Calculations on VRh4Pt4 (I4/mmm) with PBEsol yield a bulk elastic modulus of 288 GPa.
With r²SCAN, we obtain for Zr2MoGe2 (P4/mbm) a bulk elastic modulus of 162 GPa.
With MACE-MPA-0 (machine-learned potential), we obtain for Co3Pd2 (P-6m2) a bulk elastic modulus of 179 GPa.
With PBEsol, we obtain for CaMgAgGa (F-43m) a bulk elastic modulus of 52 GPa.
With SevenNet-l3i5+D3(BJ) (machine-learned potential), we obtain for InGeS3 (P-31m) a bulk elastic modulus of 35 GPa.
Calculations on NbV4Fe5 (P4/mmm) with PET-OMat-S (machine-learned potential) yield a bulk elastic modulus of 206 GPa.
Calculations on MgTaRuIr (F-43m) with PET-OMAD-S (machine-learned potential) yield a bulk elastic modulus of 219 GPa.
With PET-OMat-S (machine-learned potential), we obtain for Co3AgCu2 (P3m1) a bulk elastic modulus of 150 GPa.
With PET-OMat-S (machine-learned potential), we obtain for La4SiAs2Se (P2/m) a bulk elastic modulus of 62 GPa.
With PET-OMat-S (machine-learned potential), we obtain for Na3AgAu2C6 (C2/m) a bulk elastic modulus of 46 GPa.
Calculations on VW2CN2 (P-6m2) with PBEsol yield a bulk elastic modulus of 388 GPa.
Calculations on Ta6Nb6PdPt3 (R3) with MACE-MPA-0 (machine-learned potential) yield a bulk elastic modulus of 220 GPa.